r²SCAN gives Ba4BiInO8 (Cmmm, #65) a crystal density of 6.88 g cm⁻³, a ΔE vs. competing phases of -54 meV atom⁻¹ and an E_coh of 4.91 eV/atom.
r2SCAN+rVV10 predicts that Y2TeS2 (P-3m1, #164) (non-spin-polarized) has a crystal density of 4.66 g cm⁻³ and an E_coh of 5.63 eV/atom.
r2SCAN+rVV10 predicts that nadorite (PbSbO2Cl) has a crystal density of 7.07 g cm⁻³, a ΔE vs. competing phases of -67 meV atom⁻¹ and an E_coh of 4.06 eV/atom. When it is measured, the density is 7.072 g/cm³ (nadorite, calculated from X-ray cell).
r2SCAN+rVV10 gives BaAg3Zn2 (P6/mmm, #191) a crystal density of 7.82 g cm⁻³, a ΔE vs. competing phases of 34 meV atom⁻¹, an E_coh of 2.69 eV/atom and a density of states at the Fermi energy of 0.47 per eV per atom.
r2SCAN+rVV10 predicts that Bi3OTe3 (P63/m, #176) has a crystal density of 7.51 g cm⁻³, a ΔE vs. competing phases of 133 meV atom⁻¹, an E_coh of 2.96 eV/atom and a density of states at the Fermi energy of 0.17 per eV per atom.
r²SCAN gives D024 ZrPd3 (P63/mmc, #194) a crystal density of 10.64 g cm⁻³, a ΔE vs. competing phases of -140 meV atom⁻¹, an E_coh of 5.34 eV/atom and a density of states at the Fermi energy of 0.19 per eV per atom.
r2SCAN+rVV10 predicts that Rb2CdSnTe4 (I-42m) has a crystal density of 5.28 g cm⁻³, a ΔE vs. competing phases of -34 meV atom⁻¹ and an E_coh of 2.86 eV/atom.
r²SCAN predicts that Hf3Pt3Zn2 (P63/mcm, #193) has a crystal density of 14.88 g cm⁻³, a ΔE vs. competing phases of 64 meV atom⁻¹, an E_coh of 5.83 eV/atom and a density of states at the Fermi energy of 0.62 per eV per atom.
r²SCAN gives Zr26TiO54 (Fm-3m, #225) (non-spin-polarized) a crystal density of 6.17 g cm⁻³ and an E_coh of 7.42 eV/atom.
r²SCAN gives perovskite SrCeO3 (non-spin-polarized) a crystal density of 5.74 g cm⁻³ and an E_coh of 6.29 eV/atom. Experiment gives SrCeO3 (orthorhombic perovskite, Pnma) a density of 5.81 g/cm³ (298 K, theoretical density from lattice parameters, X-ray diffraction).
r²SCAN predicts that WMnP2 (P21/m, #11) has a crystal density of 8.85 g cm⁻³, a ΔE vs. competing phases of 7 meV atom⁻¹, an E_coh of 5.00 eV/atom and a density of states at the Fermi energy of 0.33 per eV per atom.
r2SCAN+rVV10 predicts that CaYO2(O2) (Cm, #8) has a crystal density of 3.89 g cm⁻³, a ΔE vs. competing phases of 115 meV atom⁻¹ and an E_coh of 5.64 eV/atom.
r2SCAN+rVV10 gives Zr3PtC (Pnma, #62) a crystal density of 8.97 g cm⁻³, a ΔE vs. competing phases of 10 meV atom⁻¹, an E_coh of 7.29 eV/atom and a density of states at the Fermi energy of 0.29 per eV per atom.
r²SCAN gives Ni2Ga3 (P-3m1, #164) a crystal density of 7.98 g cm⁻³, a ΔE vs. competing phases of -36 meV atom⁻¹, an E_coh of 3.99 eV/atom and a density of states at the Fermi energy of 0.26 per eV per atom.
r2SCAN+rVV10 gives YAgTe2 (P-421m, #113) a crystal density of 6.40 g cm⁻³, a ΔE vs. competing phases of 2 meV atom⁻¹ and an E_coh of 4.21 eV/atom. Experiment gives it a density of 6.45 g/cm³ (tetragonal, AgGdTe2 type, X-ray).
r2SCAN+rVV10 gives chalcopyrite-type ZnSnSb2 a crystal density of 5.72 g cm⁻³, a ΔE vs. competing phases of -41 meV atom⁻¹ and an E_coh of 2.77 eV/atom. As measured, it has a density of 5.752 g/cm³ (chalcopyrite, X-ray).
r2SCAN+rVV10 gives LaGeS3 (P21/c, #14) a crystal density of 4.34 g cm⁻³, a ΔE vs. competing phases of 25 meV atom⁻¹ and an E_coh of 4.96 eV/atom.
r2SCAN+rVV10 predicts that Sc4Sb3S (Cmmm) has a crystal density of 5.15 g cm⁻³, a ΔE vs. competing phases of 60 meV atom⁻¹, an E_coh of 4.87 eV/atom and a density of states at the Fermi energy of 0.29 per eV per atom.
r²SCAN predicts that Ta4NiGe (P4/mcc, #124) has a crystal density of 14.67 g cm⁻³, a ΔE vs. competing phases of 45 meV atom⁻¹, an E_coh of 7.05 eV/atom and a density of states at the Fermi energy of 0.65 per eV per atom.
r²SCAN predicts that Sc4In2O9 (P-3c1, #165) has a crystal density of 5.09 g cm⁻³ and an E_coh of 6.25 eV/atom.
r²SCAN gives HfZr8Nb7C16 (P-1) a crystal density of 7.47 g cm⁻³, a ΔE vs. competing phases of 0 meV atom⁻¹, an E_coh of 7.71 eV/atom and a density of states at the Fermi energy of 0.28 per eV per atom.
PBEsol predicts that Hf5Sb3 (Pnma, #62) has a crystal density of 12.22 g cm⁻³, a ΔE vs. competing phases of 20 meV atom⁻¹ and a density of states at the Fermi energy of 0.70 per eV per atom.
r2SCAN+rVV10 gives CsV5Se8 (C2/m) a crystal density of 5.56 g cm⁻³, a ΔE vs. competing phases of 1 meV atom⁻¹, an E_coh of 4.45 eV/atom and a density of states at the Fermi energy of 0.23 per eV per atom.
r²SCAN predicts that antifluorite Rb2Te (Fm-3m, #225) has a crystal density of 3.17 g cm⁻³, a ΔE vs. competing phases of -168 meV atom⁻¹ and an E_coh of 2.46 eV/atom. Measurements on Rb2Te (phase not stated) find a density of 3.62 g/cm³ (pycnometric).